We ran r2SCAN+rVV10 on monoclinic copper manganese indium selenide (CuMnInSe₃) (Cm, #8) and found that its mean Bader basin volume (Cu) is 15.4 Å³, its mean Bader basin volume (Mn) is 15.3 Å³, its mean Bader basin volume (In) is 20.9 Å³ and its mean Bader basin volume (Se) is 31.5 Å³.
When SrLaGa4 (Immm) is calculated with r²SCAN, the mean Bader basin volume (Sr) is 20.2 Å³, the mean Bader basin volume (La) is 24.9 Å³ and the mean Bader basin volume (Ga) is 25.7 Å³.
When monoclinic intermetallic MgAu₃Zn (P2₁/m, #11) is calculated with r²SCAN, the mean Bader basin volume (Mg) is 5.5 Å³, the mean Bader basin volume (Au) is 21.8 Å³ and the mean Bader basin volume (Zn) is 12.5 Å³.
We ran r2SCAN+rVV10 on monoclinic BaCe₂Si₂S₈ (Cc, #9) and found that its mean Bader basin volume (Ba) is 26.9 Å³, its mean Bader basin volume (Ce) is 20.5 Å³, its mean Bader basin volume (Si) is 5.5 Å³ and its mean Bader basin volume (S) is 30.6 Å³.
When trigonal calcium bismuth ruthenium oxide (CaBiRuO₆) (P3̄1c, #163) is calculated with r²SCAN, the mean Bader basin volume (Ca) is 12.4 Å³, the mean Bader basin volume (Bi) is 13.4 Å³, the mean Bader basin volume (Ru) is 9.8 Å³ and the mean Bader basin volume (O) is 14.6 Å³.
When triclinic actinium silver plutonium oxide (Ac₂AgPuO₈) (P1̄, #2) is calculated with r²SCAN, the mean Bader basin volume (Ag) is 17.0 Å³, the mean Bader basin volume (Ac) is 22.0 Å³, the mean Bader basin volume (Pu) is 13.5 Å³ and the mean Bader basin volume (O) is 14.4 Å³.
We ran r²SCAN on hexagonal intermetallic Mg₂IrGa (P6₃/mmc, #194) and found that its mean Bader basin volume (Mg) is 6.4 Å³, its mean Bader basin volume (Ir) is 38.0 Å³ and its mean Bader basin volume (Ga) is 18.7 Å³.
When V6MnRh (Amm2) is calculated with r²SCAN, the mean Bader basin volume (V) is 11.5 Å³, the mean Bader basin volume (Mn) is 14.8 Å³ and the mean Bader basin volume (Rh) is 19.6 Å³.
We ran r²SCAN on trigonal barium yttrium titanium oxide (Ba₃YTi₂O₉) (P3̄m1, #164) and found that its mean Bader basin volume (Ba) is 22.0 Å³, its mean Bader basin volume (Y) is 11.7 Å³, its mean Bader basin volume (Ti) is 6.9 Å³ and its mean Bader basin volume (O) is 13.4 Å³.
When SrCu2As2 (I4/mmm) is calculated with r²SCAN, the mean Bader basin volume (Sr) is 18.3 Å³, the mean Bader basin volume (Cu) is 14.2 Å³ and the mean Bader basin volume (As) is 24.0 Å³.
We ran r2SCAN+rVV10 on monoclinic TlDySiS₄ (P2₁/m, #11) and found that its mean Bader basin volume (Tl) is 30.1 Å³, its mean Bader basin volume (Dy) is 15.8 Å³, its mean Bader basin volume (Si) is 5.3 Å³ and its mean Bader basin volume (S) is 29.0 Å³.
We ran r2SCAN+rVV10 on orthorhombic ZrGeTe₄ (Cmc2₁, #36) and found that its mean Bader basin volume (Zr) is 14.8 Å³, its mean Bader basin volume (Ge) is 19.9 Å³ and its mean Bader basin volume (Te) is 36.2 Å³.
When orthorhombic MgVO(AsO₄) (P2₁2₁2₁, #19) is calculated with r²SCAN, the mean Bader basin volume (Mg) is 5.6 Å³, the mean Bader basin volume (V) is 8.2 Å³, the mean Bader basin volume (As) is 7.6 Å³ and the mean Bader basin volume (O) is 16.0 Å³.
When monoclinic potassium lead yttrium bromide (KPb₂YBr₈) (P2/m, #10) is calculated with r2SCAN+rVV10, the mean Bader basin volume (K) is 21.1 Å³, the mean Bader basin volume (Pb) is 25.9 Å³, the mean Bader basin volume (Y) is 14.9 Å³ and the mean Bader basin volume (Br) is 41.5 Å³.
We ran r2SCAN+rVV10 on tetragonal barium cadmium iodide (BaCdI₄) (I4₁/amd, #141) and found that its mean Bader basin volume (Ba) is 28.9 Å³, its mean Bader basin volume (Cd) is 22.7 Å³ and its mean Bader basin volume (I) is 54.1 Å³.
When Ca6AsP2N (P21/c) is calculated with r²SCAN, the mean Bader basin volume (Ca) is 15.3 Å³, the mean Bader basin volume (As) is 42.0 Å³, the mean Bader basin volume (P) is 44.8 Å³ and the mean Bader basin volume (N) is 23.4 Å³.
We ran r²SCAN on orthorhombic sodium yttrium titanium oxide (NaYTiO₄) (Pbcm, #57) and found that its mean Bader basin volume (Na) is 9.0 Å³, its mean Bader basin volume (Y) is 12.3 Å³, its mean Bader basin volume (Ti) is 7.0 Å³ and its mean Bader basin volume (O) is 14.7 Å³.
We ran r²SCAN on Na3LiBe2H8 (P-3m1) and found that its mean Bader basin volume (Na) is 9.2 Å³, its mean Bader basin volume (Li) is 3.5 Å³, its mean Bader basin volume (Be) is 2.1 Å³ and its mean Bader basin volume (H) is 12.6 Å³.
When monoclinic potassium lead sulfide (K₅Pb₂S₅) (C2/m, #12) is calculated with r2SCAN+rVV10, the mean Bader basin volume (K) is 22.4 Å³, the mean Bader basin volume (Pb) is 29.4 Å³ and the mean Bader basin volume (S) is 39.1 Å³.
When trigonal ordered MgTe₀.₈Se₀.₂ (P3m1, #156) is calculated with r2SCAN+rVV10, the mean Bader basin volume (Mg) is 7.4 Å³, the mean Bader basin volume (Te) is 57.9 Å³ and the mean Bader basin volume (Se) is 49.7 Å³.
We ran r²SCAN on Ta7Nb3 (P21/m) and found that its mean Bader basin volume (Ta) is 18.4 Å³ and its mean Bader basin volume (Nb) is 17.1 Å³.
When trigonal cesium silver hafnium chloride (CsAgHfCl₆) (P3̄1c, #163) is calculated with r2SCAN+rVV10, the mean Bader basin volume (Cs) is 38.9 Å³, the mean Bader basin volume (Ag) is 19.7 Å³, the mean Bader basin volume (Hf) is 11.5 Å³ and the mean Bader basin volume (Cl) is 32.6 Å³.
When Li5ScSn6 (P2/m) is calculated with r²SCAN, the mean Bader basin volume (Li) is 3.8 Å³, the mean Bader basin volume (Sc) is 13.2 Å³ and the mean Bader basin volume (Sn) is 36.2 Å³.
We ran r²SCAN on rhombohedral intermetallic Y₃ZrIr₈ (R3m, #160) and found that its mean Bader basin volume (Y) is 13.8 Å³, its mean Bader basin volume (Zr) is 14.0 Å³ and its mean Bader basin volume (Ir) is 19.4 Å³.